{"compound": "interstitial F in the subsurface region of the Ni-terminated δ-Ni₂Si (100) surface", "system": "lattice setting b < a < c, 1.9 × 10¹⁴ F atoms/cm², most stable site at depth 2.15–4.3 Å", "method": "BEEF-vdW on rescaled rev-vdW-DF2 geometries", "remark": "the same calculation in rev-vdW-DF2 missed its lab check on pure metals; metastable, as a structure with a displaced host atom lies lower", "energy referenced to fluorine adsorbed on the surface [eV]": 4.31}
{"compound": "subsurface interstitial F under the Si-terminated NiSi2(111) surface", "system": "the most weakly bound atom of an adsorbed layer of 9.8 F atoms/nm² (5 per cell), with the others left on the surface, most stable site up to 2.58 Å deep", "method": "rev-vdW-DF2", "remark": "this method missed its lab check on pure metals; reference state: metastable, as a structure with another adatom moved lies lower", "energy referenced to fluorine adsorbed on the surface [eV]": 2.23}